First-principles data

When a Ga atom (bonded to 5 O; 3.82 Å from the defect) at an O vacancy holding two H (charge +2; as one H on metal and a hydroxyl; the missing O was bonded to 1 In, 1 Ga and 2 Zn; nearest metals Ga at 1.9 Å, Zn at 2.1 Å, Zn at 2.5 Å, In at 2.6 Å and Ga at 3.5 Å) in amorphous InGaZnO4 (cooled at 3 K/ps) is calculated with LAK on r2SCAN geometries (remark: such values missed their lab check; a learned potential made the glass; includes a lasting rearrangement of the glass; the sign means little, as η is near 1), the ⁷¹Ga quadrupolar coupling constant C_Q is -12.5 MHz.